DFT results

When the reaction Hf(NEtMe)4 → C12H31HfN4* + H* (by C-H scission; Hf(NEtMe)4 = tetrakis(ethylmethylamido)hafnium) at a full inhibitor layer of butanethiol (bound by BuSH → C4H9* + S* + ½ H2; 2.7 per nm²) on clean (110) surface of tungsten (10 Pa gas pressure, 1.48 nm² cell) is calculated with transition-state theory on optB88-vdW//r2SCAN+rVV10 (remark: not checked against measurements; a product has no bond to the surface, and might desorb; the inhibitors move aside, over an unknown barrier; with estimated vibrations), the log10 of the reverse rate constant in s⁻¹ (250 °C) is 9.3.